{"formula": "glassy InGaZnO4", "case": "O atom (bonded to 2 In and 1 Zn; 3.21 Å from the defect) at an O vacancy (charge 0; the missing O was bonded to 1 In, 1 Ga and 1 Zn; nearest metals In at 1.8 Å, Zn at 1.9 Å, Ga at 2.3 Å, In at 2.9 Å and In at 3.5 Å)", "xc": "LAK on r²SCAN geometries", "remark": "such values missed their lab check; a learned potential made the glass", "electric quadrupole coupling constant C_Q of the O-17 nucleus [MHz]": 4.38}